Simulation summary

TaV5 (Cmmm, no. 65) | MACE-MPA-0 (machine-learned potential) (remark: without LO-TO splitting) | highest optical phonon frequency at Γ 211 cm^-1
NaGaGe (P63/mmc) | SevenNet-l3i5 (machine-learned potential) | bulk elastic modulus 31 GPa